Formula  Symmetry  Theory  Electron effective mass m* [mₑ]
Sn2HfSiO6  R3  TM  0.96